DFT results

* Bi3Sb5 (space group R3m): PET-OMat-S+D3(BJ) (machine-learned potential) shear modulus (Hill average) 19.45 GPa, Young's modulus (Hill average) 49.92 GPa, elastic constant C11 72.67 GPa, elastic constant C12 24.91 GPa, elastic constant C13 26.35 GPa, elastic constant C33 50.21 GPa
* zinc metastannate (space group #12): rigid-ion Morse (force field) shear modulus (Hill average) 55.35 GPa, Young's modulus (Hill average) 147.8 GPa
* Mo4S4Se3Te (space group P3m1): PET-OMAD-S+D3(BJ) (machine-learned potential) shear modulus (Hill average) 46.45 GPa, Young's modulus (Hill average) 115.5 GPa, elastic constant C11 209.2 GPa, elastic constant C12 59.73 GPa, elastic constant C13 25.83 GPa, elastic constant C33 95.32 GPa
* Cd2HgSeTe2 (space group #119): Stillinger-Weber (force field) shear modulus (Hill average) 20.48 GPa, Young's modulus (Hill average) 53.47 GPa, elastic constant C11 74.79 GPa, elastic constant C12 26.83 GPa, elastic constant C13 35.34 GPa, elastic constant C33 67.71 GPa
* W2ZnCdO8 (space group #3): PET-MAD-S 1.6 (machine-learned potential) shear modulus (Hill average) 34.98 GPa, Young's modulus (Hill average) 96.50 GPa, Poisson's ratio (Hill average) 0.380, longitudinal speed of sound in a polycrystal 4.765 km/s, transverse speed of sound in a polycrystal 2.100 km/s, elastic Debye temperature 310.4 K
* mercury sulfide (space group #216), on the lattice of HgSe: LDA shear modulus (Hill average) 19.61 GPa, Young's modulus (Hill average) 49.40 GPa, elastic constant C11 49.74 GPa, elastic constant C12 26.52 GPa, elastic constant C44 27.85 GPa, Poisson's ratio (Hill average) 0.260 [measured: unstrained HgS (cubic, F-43m): C11 = 81.3 GPa, C12 = 62.2 GPa; unstrained HgS (β, F-43m): C44 = 26.4 GPa (300 K)]
* HgCdSeTe (space group P3m1): MACE-MPA-0 (machine-learned potential) shear modulus (Hill average) 12.97 GPa, Young's modulus (Hill average) 34.80 GPa, elastic constant C11 55.38 GPa, elastic constant C12 30.74 GPa, elastic constant C13 23.80 GPa, elastic constant C33 62.15 GPa
* ZnCd2MgS4 (space group #156): PET-OMat-S (machine-learned potential) shear modulus (Hill average) 19.78 GPa, Young's modulus (Hill average) 53.07 GPa, elastic constant C11 81.56 GPa, elastic constant C12 43.67 GPa, elastic constant C13 38.68 GPa, elastic constant C33 97.30 GPa
* CdFeC2O6 (space group R-3): PET-OMat-S (machine-learned potential) shear modulus (Hill average) 37.81 GPa, Young's modulus (Hill average) 100.1 GPa, elastic constant C11 183.8 GPa, elastic constant C12 84.65 GPa, elastic constant C13 64.63 GPa, elastic constant C33 103.6 GPa
* Pb7S5Te2 (space group #12): PBEsol shear modulus (Hill average) 29.44 GPa, Young's modulus (Hill average) 74.56 GPa, Poisson's ratio (Hill average) 0.267, longitudinal speed of sound in a polycrystal 3.406 km/s, transverse speed of sound in a polycrystal 1.922 km/s
* wurtzite gallium phosphide: LDA shear modulus (Hill average) 52.23 GPa, Young's modulus (Hill average) 131.8 GPa, elastic constant C11 168.7 GPa, elastic constant C12 61.40 GPa, elastic constant C13 43.30 GPa [measured: GaP (F-43m): shear modulus = 56.5 GPa; GaP (zincblende, F-43m): Young's modulus = 142.9 GPa (isotropic polycrystal average)]
* rock-salt germanium selenide (space group #225): PBE shear modulus (Hill average) 44.01 GPa, Young's modulus (Hill average) 105.2 GPa, elastic constant C11 157.9 GPa, elastic constant C12 7.47 GPa, elastic constant C44 30.27 GPa, Poisson's ratio (Hill average) 0.196